Calculated properties

We ran r2SCAN+rVV10 shifted to the HSE06 gap on monoclinic C13H14O3S2 [P2_1] and found that its n∞ is 1.74, its electronic dielectric constant is 3.03, its RI at 589 nm is 1.78, its birefringence Δn at long wavelengths is 0.240, its birefringence at 589 nm is 0.270 and its Abbe's number is 27.
We ran r2SCAN+rVV10 shifted to the HSE06 gap on orthorhombic GePSe [Pnna] and found that its n∞ is 2.87, its electronic dielectric constant is 8.22, its RI at 589 nm is 3.17, its birefringence Δn at long wavelengths is 0.150, its birefringence at 589 nm is 0.193 and its direct absorption edge (α = 1 μm⁻¹) is 2.49 eV.
We ran r2SCAN+rVV10 shifted to the HSE06 gap on orthorhombic BaAuCmSe3 [Cmcm] and found that its n∞ is 2.74, its electronic dielectric constant is 7.50, its RI at 589 nm is 3.05, its birefringence Δn at long wavelengths is 0.072, its birefringence at 589 nm is 0.138 and its direct absorption edge (α = 1 μm⁻¹) is 2.30 eV.
We ran r2SCAN shifted to the HSE06 gap on trigonal Mn2Fe(CN)6 (manganese ferrocyanide) [P-31m] and found that its n∞ is 1.94, its electronic dielectric constant is 3.75, its RI at 589 nm is 1.98, its birefringence Δn at long wavelengths is 0.164, its birefringence at 589 nm is 0.181 and its Abbe's number is 29.
We ran r2SCAN+U shifted to the HSE06 gap on Na3Cr3SnO8 [R-3m] and found that its n∞ is 1.89, its electronic dielectric constant is 3.57, its RI at 589 nm is 1.93, its birefringence Δn at long wavelengths is 0.152, its birefringence at 589 nm is 0.166 and its Abbe's number is 35.
We ran r2SCAN shifted to the HSE06 gap on cubic aluminum arsenide and found that its n∞ is 2.84, its electronic dielectric constant is 8.08, its RI at 589 nm is 3.09, its direct absorption edge (α = 1 μm⁻¹) is 2.92 eV, its computed offset of the absorption onset above the band gap is 0.82 eV and its direct absorption edge (α = 10 μm⁻¹) is 3.70 eV. Experimentally, it has a refractive index of 3.178 (zincblende, at 573 nm) and an electronic permittivity of 8.16 (sphalerite, extrapolated to high frequency).
When monoclinic NiP2S6 [C2] is calculated with r2SCAN+rVV10 shifted to the HSE06 gap, the n∞ is 3.60, the electronic dielectric constant is 12.9, the RI at 589 nm is 2.36, the birefringence Δn at long wavelengths is 0.832, the birefringence at 589 nm is 0.159 and the direct absorption edge (α = 1 μm⁻¹) is 1.13 eV.
When C8H12CuN4O6V2 [P21/c] is calculated with r2SCAN+rVV10 shifted to the HSE06 gap, the n∞ is 1.84, the electronic dielectric constant is 3.40, the RI at 589 nm is 1.89, the birefringence Δn at long wavelengths is 0.142, the birefringence at 589 nm is 0.163 and the Abbe's number is 24.